DFT results

Within r2SCAN+rVV10, a surface Mo atom (bonded to O and 10 Mo, and to O of the adsorbate; 1.1 Å below the adsorbate-free surface's top heavy atom; one of 2 alike) beside intact adsorbed Hf(OMe)4 on O-covered Mo(110) (0.50 ML, threefold sites, 2×1) (adsorbed at a surface density of 0.89 × 10¹⁴ per cm²) is found to have a bonded Mo–O distance of 2.06 Å, a smallest bonded Mo–Mo distance of 2.52 Å, a Mo-Mo bond length (max) of 3.21 Å and a length of the Mo-O bond to the adsorbed species of 2.52 Å.
P in place of one Ru atom 1.3 Å below the Al-terminated RuAl(100) surface was studied in rev-vdW-DF2 (remark: this method missed its lab check on pure metals; run without spin, though it may be magnetic; metastable, as the impurity lies over 1 eV lower away from the site), where its substitution energy E_sub with PH3 gas minus 3/2 H2 as the P reservoir and solid Ru as the Ru reservoir equals 1.14 eV and its solute segregation energy (zero at the corresponding site 4.3 Å deep, negative where this site is more stable) equals 0.48 eV.
Within LAK on r2SCAN geometries, 4H-SiC (P63mc) with Te on 2.08% of the C sites (1.0×10²¹ cm⁻³) (periodic array of neutral dopants, site beside 4 Si (hexagonal), at the undoped r2SCAN lattice, site symmetry m, no spin-orbit coupling) (remark: not checked against measurements; another form is close in energy, and other methods may prefer it; one dopant per cell can't show mixed charge states) is found to have a no. of free carriers per dopant (host conduction or valence band) of 0.00.
A C atom (in C12H27HfO3; bonded to O and 3 C; one of 3 alike) of the adsorbed product of the step O-H* + Hf(OtBu)4 → O-Hf(OtBu)3* + tBuOH on hydroxylated monoclinic HfO2(-111), with 2.3 terminal OH and 2.3 bridging OH per nm² (coverage 0.76 per nm²) was studied in PBEsol ΔSCF on r2SCAN+rVV10 geometries (remark: not checked against measurements; the product may have lower forms), where its core-level C 1s binding-energy shift (relative to C bonded to O and 3 C in gaseous Hf(OtBu)4) equals -0.01 eV.
the gas-phase dissociative electron attachment e⁻ + La(iPr-fmd)2 → La(iPr-fmd) + iPr-fmd⁻ (iPr-fmd: N,N'-diisopropylformamidinato) was studied in PBE0-D3(BJ)//ωB97X-D3(BJ) (remark: not checked against measurements; a ground state's spin is unsure), where its minimum energy thermochemically required for the reaction at 0 K equals 2.92 eV.
Within hybrid DFT (HSE06), interstitial hydrogen near the interface between amorphous SiO2 and the underlying amorphous InGaZnO4 (distance to interface 1 = 1.0 Å, in a-InGaZnO4, CN(O) = 1 at q = +1, CN(Ga) = 2 at q = -1) (remark: one site in one model) is found to have a net spin moment, q = -1 of 0.00 μB, a minimum bond length at the H atom (H–Ga bond), charge state -1 of 1.661 Å and a net atomic charge on the H atom from IAO population analysis, charge state -1 of -0.20 e.
Within r2SCAN+rVV10, the band of the In-F stretch of F bonded to two In (4 modes per cell) on fluorinated bixbyite In2O3(111), with 10.1 F per nm² (simulation cell of 1.8 nm²) (remark: one of several forms of this termination; noisy force constants) is found to have an interatomic force constant along the bond axis, from the Cartesian Hessian of 8.5 eV/Å².
Within ωB97M-V//ωB97X-D3(BJ), HfCl(OH)2⁻(g) → HfCl(OH)⁻(g) + OH(g) (remark: not checked against measurements) is found to have a ΔE of dissociation at 0 K of 5.49 eV.
K substituting for Pb at the head-to-tail 90° (101) domain wall in tetragonal PbTiO3 (q = -1, defect site (0, 0, 0) in the nonpolar parent cell, 89 Å² of wall per defect) was studied in PBEsol on r2SCAN+rVV10 geometries (remark: not checked against measurements; the periodic cell distorts the wall's potential step; uncorrected for its images' field, which can attract the wall), where its energy of attraction between the defect and the domain wall (negative if they repel) equals 0.068 eV and its absolute difference in defect energy between the two domains equals 0.002 eV.
an unsupported (110) thin film of fluorite-structured CeO2 (Fm-3m) with 8 cation layers (relaxed in-plane lattice parameters, as-cut surface areas, clean surfaces) was studied in r2SCAN+rVV10 (remark: not checked against measurements), where its lower principal in-plane strain from the bulk's lattice (positive if tensile) equals -2.28 %, its higher principal in-plane strain from the bulk's lattice (positive if tensile) equals 0.55 % and its energy gained by relaxing the in-plane lattice equals 14.0 meV per cation.
An O atom (bonded to 2 In and 2 Zn; 2.86 Å from the defect) at interstitial H (charge -1; as H on metal; nearest metals In at 1.9 Å, In at 2.0 Å, Zn at 2.2 Å, Ga at 3.2 Å and Zn at 3.3 Å) in a-InGaZnO4 (low density, 5.53 g/cc) was studied in HSE06 on r2SCAN geometries (remark: such values missed their lab check; a learned potential made the glass; usually not the lowest form at this charge), where its ¹⁷O NMR quadrupolar coupling parameter C_Q equals 2.19 MHz.
Within r2SCAN-D4//ωB97X-D3(BJ), gaseous CoF(OH) (name: fluoro(hydroxo)cobalt) (remark: not checked against measurements) is found to have an adiabatic IP of 9.61 eV, a vertical first electron affinity of 1.63 eV, an electron affinity E(optimized neutral) − E(optimized anion) of 1.70 eV and an E(neutral) − E(anion) at the anion's equilibrium geometry of 1.98 eV.
Within ωB97M-V//ωB97X-D3(BJ), dissociative electron capture by gaseous RhI4 to give RhI3 + I⁻ (remark: not checked against measurements; a ground state's spin is unsure) is found to have a minimum energy thermochemically required for the reaction at 0 K of -1.85 eV.
Within TASK on r2SCAN geometries, the Ia-3 phase of In2O3 in which niobium substitutes for 6.25% of the indium atoms (1.9×10²¹ dopants per cm³) (charge-neutral periodic doping, site bonded to 6 oxygen atoms, cell fixed to the undoped r2SCAN lattice, dopant site symmetry 2, no spin-orbit interaction) (remark: not checked against measurements; another form is close in energy, and other methods may prefer it) is found to have a spectral weight of the unfolded band at the Fermi surface of 75 %, a Nb character of the band at the Fermi surface of 14 % and a percentage contribution of the replaced atom to the undoped band at the Fermi level of 3.3 %.
An O atom (bonded to 2 In and 1 Ga; 2.55 Å from the defect) at interstitial H (charge -1; as H on metal; nearest metals Ga at 1.8 Å, In at 1.9 Å, Ga at 2.8 Å, In at 3.1 Å and In at 3.3 Å) in amorphous In-Ga-Zn oxide (In:Ga:Zn = 2:2:1) was studied in DFT (r2SCAN) (remark: such values missed their lab check; a learned potential made the glass; usually not the lowest form at this charge), where its ¹⁷O NMR quadrupolar coupling parameter C_Q equals 5.27 MHz and its asymmetry parameter η of the electric field gradient tensor equals 0.32.
Within hybrid DFT (HSE06), B on Si's site next to interstitial H in β-Si3N4 [P63/m] (net spin 0 μB at charge 0 and 1 μB at charge -1, in a metastable form at charge -1) (remark: it has rearranged away from the named sites; one charge is never the lowest (negative U); one vibration describes it poorly; from an extrapolated curve; such barriers missed their lab check, and real ones can be far lower) is found to have a classical thermal barrier for electron capture from the 1D configuration-coordinate model, starting charge state 0 of 0.24 eV and a Marcus-theory energy barrier to electron capture, initial charge 0 of 0.10 eV.
MoO2Cl2 adsorbed on a full inhibitor layer of 3-hexyne (bound by hexyne → C6H9* + H*; 2.6 per nm²), less one molecule per cell, on bare C54-TiSi2(001) (1.57 nm² cell, gas at 10 Pa) was studied in transition-state theory on rev-vdW-DF2//r2SCAN+rVV10 (remark: not checked against measurements; its electronic state is in doubt; the slab has a lower form; with estimated vibrations), where its log10(equilibrium coverage) of the molecularly adsorbed species at 400 °C, as a fraction of sites and with reactions neglected equals 0.0.
an Zn atom inserted into amorphous ZrO2 (EF at midgap) was studied in DFT (r2SCAN) (remark: not checked against measurements; a learned potential made the glass), where its energetically favored charge state equals 2 e.
Within r2SCAN+rVV10, the reaction Si-O + HF → Si-F + H-O of one molecule with one Si-O bond in Si40O40N18C10H14 model of amorphous SiOCN with 11 at.% hydrogen (at one 1.63 Å bond picked as typical, with the attacked Si bonded to 2 O, 1 N and 1 C, and the leaving O to 2 Si at an angle of 126° to the bond, in the product) (remark: the glass is a bond-switching model; the attacked bond doesn't fully break) is found to have a leaving-group distance d(Si–O_lg) at the attacked Si of 1.93 Å, a Si–F_mol distance at the attacked Si of 1.65 Å, an interatomic distance between the reacting molecule's F and the migrating H of 1.95 Å and an interatomic distance between the departing O and the migrating H of 0.99 Å.
Interstitial Mo (Mo_i) in zinc blende ZnSe [No. 216] was studied in DD-RSH-CAM (remark: a lower state may be missing; less sure for a partly filled d or f shell; this method missed its lab check), where its charge-state transition level (3+/2+) referenced to the VBM equals 0.91 eV, its charge-state transition level (3+/2+) under the CBM equals 2.17 eV, its charge-state transition level (2+/+) referenced to the VBM equals 1.73 eV, its charge-state transition level (2+/+) under the CBM equals 1.35 eV, its charge-state transition level (+/0) referenced to the VBM equals 2.58 eV and its charge-state transition level (+/0) under the CBM equals 0.50 eV.
A Hg dopant on a Zr site (Hg_Zr) in monoclinic zirconium(IV) oxide [No. 14] (total magnetic moment 0 μB for q = 0 and 1 μB for q = -1, metastable configuration at q = -1) was studied in DFT (r2SCAN) (remark: one charge is never the lowest (negative U); the carrier changes its orbital on the way; one vibration describes it poorly; from an extrapolated curve; such barriers missed their lab check, and real ones can be far lower), where its classical thermal barrier for electron capture from the 1D configuration-coordinate model, starting charge state 0 equals 0.03 eV.
Within ωB97M-V//r2SCAN+rVV10, the reaction Zr(CH3)* + F* + CH4(g) → Zr(CH3)2* + HF(g) at a top Zr atom (originally bonded to already come out onto the surface, 6.4 Å from its site, and has 6 F) on fluorinated (-111) facet of m-ZrO2 carrying 18.0 F per square nanometre (with surface reconstruction, 1.33 nm² surface cell) (remark: not checked against measurements; includes a rearrangement of the surface; the surface has many rebuilt forms, and lower ones may exist; the surface is metastable, as it has a lower form) is found to have a ΔE_rxn for the ligand-uptake step of 2.70 eV.
Within ωB97M-V/C-PCM//B3LYP-D4, the Si–N bond-breaking reaction of Si(OH)3-NH2 (a cluster representing silicon nitride) with HF and H3PO4 in water (3 additional explicit water molecules, 1 M preassociated etchant, associative pathway) (remark: this method missed its lab check) is found to have a free energy of the pre-reaction complex with respect to the isolated reactants at 25 °C of -9.6 kJ mol⁻¹, a Gibbs energy of activation for TS1 measured from the separated reactants (Si-F formation and H transfer, 25 °C) of 6.2 kJ mol⁻¹, a ΔG(separated reactants → intermediate adduct) at 25 °C of -41.4 kJ mol⁻¹, a Gibbs free energy of TS2 (Si–N bond cleavage) relative to the separated reactants at 25 °C of -20.4 kJ mol⁻¹ and a Gibbs energy ΔG of the post-reactive complex relative to the reactants at infinite separation (25 °C) of -78.3 kJ mol⁻¹.
the Ga-P bond-breaking step in wet etching of GaP (modeled by the Ga(OH)2(H2O)-PH2 cluster) by liquid water (model with 2 extra explicit waters, bond hydrolysis in pure water) was studied in DLPNO-CCSD(T)/CBS//B3LYP-D4 plus ωB97M-V/SMD solvation (remark: this method missed its lab check; includes the metal's uptake of water; the metal may hold too few waters), where its free energy of the pre-reaction complex with respect to the isolated reactants at 25 °C equals 4.9 kJ mol⁻¹, its ΔG(TS1) vs. separated reactants (H transfer, 25 °C) equals 76.2 kJ mol⁻¹, its ΔG of INT relative to isolated reactants at 25 °C (bond uncleaved, no new non-water ligand on the metal) equals 23.2 kJ mol⁻¹ and its Gibbs energy ΔG of the post-reactive complex relative to the reactants at infinite separation (25 °C) equals -0.4 kJ mol⁻¹.
Within r2SCAN+rVV10, the reaction Pt(MeCp)Me3 → C9H15Pt* + H* (dissociative adsorption) on clean Ru(0001) (surface supercell of 1.01 nm²) is found to have a ZPE contribution to the surface reaction barrier Ea, referenced to the adsorbed reactant of -0.13 eV, a zero-point vibrational energy (ZPVE) correction to the TS energy, relative to the separated reactants of -0.16 eV, a zero-point vibrational energy (ZPVE) correction to the adsorption energy of the reactant before it reacts of -0.04 eV and a ΔE_ZPE of the product state, referenced to the separated reactants of -0.14 eV.
Within r2SCAN+rVV10, the reaction phenol → OPh* + H* (by O-H scission) on clean Cu(111) (supercell area of 0.88 nm²) is found to have a dTS(O–H) of the bond cleaved in the reaction of 1.42 Å, a lower limit of the transition-state imaginary frequency of 1250 cm^-1 and a zero-point correction to the TS energy referenced to the separated reactants of -0.25 eV.
Within RPBE on rescaled r2SCAN geometries, a free-standing [111] NW (diameter 0.64 nm) of rhodium monosilicide [No. 198] (20-atom Rh10Si10 repeat unit) (remark: this method missed its lab check on elements' work functions; counted from a Fermi level inside its gap) is found to have a WF of 4.35 eV.
One Kr atom in low-k organosilicate glass (SiCOH) with a 1:3 CH3:Si ratio (Si30C10O55H30 supercell) (at the limiting aperture of a single model cell, centered 1.52 Å from the closest atom of the undeformed glass, with a nearest contact of 2.78 Å from diffusant Kr to network H) was studied in r2SCAN on r2SCAN+rVV10 geometries (remark: not checked against measurements; the glass is a bond-switching model), where its gas permeation barrier, taken as the maximum insertion energy along the easiest path through the glass with respect to the free gas equals 0.29 eV and its Ea for diffusion (highest transition state on the easiest route through the glass vs. the most stable site) equals 0.34 eV.
An In atom (bonded to 5 O; 3.51 Å from the defect) at interstitial H (charge +1; as a hydroxyl; nearest metals In at 2.4 Å, In at 2.8 Å, Zn at 2.8 Å, In at 2.8 Å and In at 2.9 Å) in a-InGaZnO (In:Ga:Zn = 3:1:1) was studied in HSE06 on r2SCAN geometries (remark: such values missed their lab check, which had only other elements; a learned potential made the glass), where its ¹¹⁵In nuclear quadrupole coupling constant (C_Q) equals 260 MHz.
Within hybrid DFT (HSE06), missing O atom with N added, near the boundary of amorphous HfO2 on amorphous InGa3Zn2O8 (a-InGa3Zn2O8 side of interface 1, d = 2.5 Å) (remark: one site in one model) is found to have a net spin moment, q = +2 of 1 μB, a minimum bond length at the N atom (N–O bond), charge state +2 of 1.326 Å, a net atomic charge on the N atom from IAO population analysis, charge state +2 of -0.27 e and a largest Hirshfeld atomic magnetic moment, on N, in charge state +2 of 0.64 μB.
Within r2SCAN+rVV10, the reaction H(g) + SiH3* → SiH2* + H2(g) (abstraction by a radical) at a surface Si atom at a step's edge on H-covered 4H-SiC(000-1) with bilayer steps, apart from the reacting sites (neighbouring Si site occupied by H, cell area 2.62 nm²) (remark: this method missed its lab check on barriers; no saddle was found) is found to have an energy barrier measured from the start of the path of 0.00 eV and an energetic span of the reaction path, desorption included (largest rise from any state to a later one) of 0.04 eV.
Within RPBE + harmonic transition-state theory on rescaled r2SCAN geometries and vibrations, O diffusing interstitially in wolfram [No. 223] (at 1 bar O2, assuming a dilute solution and no compound formation) (remark: the same calculation in r2SCAN missed its lab check on diffusivities) is found to have a log₁₀[Φ/(atoms m⁻¹ s⁻¹)] at 100 °C of 0.7, a log₁₀[Φ/(atoms m⁻¹ s⁻¹)] at 400 °C of 8.2 and a log₁₀[Φ/(atoms m⁻¹ s⁻¹)] at 800 °C of 11.7.